First-principles data

According to PBEsol (partly with r2SCAN force constants) + T-matrix and Boltzmann transport, an interstitial Cr atom in diamond cubic Si (#227) (charge +1, 5 unpaired electrons, no free-carrier scattering, 1e20 defects/cm³, 300 K, relaxation-time approximation) (remark: the same calculation in r2SCAN missed its lab check on dopants that give free carriers; leaves out scattering by the defect's spin or reorientation) has a frequency below which phonons carry 50% of the heat of 1.5 THz and a phonon mean free path ℓ at which the normalised accumulated κ is 50% of 1600 nm.